Formula & Symmetry & Case & Method & Lowest zone-centre optic mode frequency (negative when imaginary) [cm⁻¹] & Average κL at 300 K [W/mK] & Lattice thermal conductivity (κxx + κyy + κzz)/3 at 300 K with one isotope per element [W/mK] \\
\hline
Mg₂BaO₃ & Immm & +1.6% biaxial strain in the (100) plane & PBEsol & 100.2 & 8.078 & 8.219 \\